DFT results

| compound | symmetry | system | functional | remark | result |
|---|---|---|---|---|---|
| Y-Cu-Ag-In compound YCuAgIn | No. 216 | (100)-oriented surface, CuAg-terminated, with YIn beneath | r2SCAN | - | work function φ 4.11 eV |
| Co₅B₂P | No. 140 | neutral vacant B site, B-rich conditions | r2SCAN | - | unrelaxed E_form 0.94 eV; total magnetic moment change ΔM -0.8 μB |
| Al₀.₂₅Sc₀.₇₅F₃ | No. 167 | random solid solution | HSE06 | - | calculated SOC-corrected band gap 8.89 eV |
| cesium rubidium cadmium hydride CsRb₂CdH₅ | No. 140 | H interstitial, in equilibrium with the competing phases the host would decompose into | r2SCAN with HSE06 band edges | - | charge-state +1 formation energy (EF at the VB maximum) -1.18 eV; charge-state 0 formation energy (EF at the VB maximum) 1.70 eV; charge-state -1 formation energy (EF at the VB maximum) 3.96 eV |
| Lu₆Ge₄O₁₇(102̄) slab | No. 13 | O-terminated, with a half layer of O and Lu beneath, from the bulk band edges | HSE06 | - | electron affinity (EA) 2.43 eV |
| Ba2Cu2Ga | R-3m | - | r2SCAN+rVV10 | - | volume magnetization μ0M 0.031 T; spin polarization at EF -6 % |
| ordered Hf₀.₅Zr₀.₅O₂(001) slab | No. 115 | O-terminated, with Hf beneath, from the bulk band edges | r2SCAN | - | ionization potential 8.33 eV |
| rutile-type MnF₂(101) slab | - | F-terminated, with Mn beneath, from the bulk band edges | r2SCAN+U | - | electron affinity (EA) 2.74 eV |
| Sc-Al compound ScAl₃ | No. 194 | diffusion of interstitial Al, path: the easiest | r2SCAN on a learned potential's paths | - | migration barrier Em 0.05 eV |
| barium aluminum oxide BaAl₄O₇ | No. 62 | Al interstitial | HSE06 | further charges may be stable | E(3+/2+) - E_VBM 3.80 eV; E_CBM - E(3+/2+) 2.23 eV; E(2+/+) - E_VBM 4.22 eV; E_CBM - E(2+/+) 1.81 eV; E(+/0) - E_VBM 6.00 eV; E_CBM - E(+/0) 0.04 eV |
| hexagonal perovskite RbNiCl₃(101̄0) slab | - | Rb-terminated, with Cl beneath, from the bulk band edges | HSE06 | - | ionization potential 6.84 eV |
| FeOCl-type TiNI | - | N interstitial | r2SCAN+rVV10 with HSE06 band edges | further charges may be stable | E(+/−) - E_VBM 0.19 eV; E_CBM - E(+/−) 0.35 eV |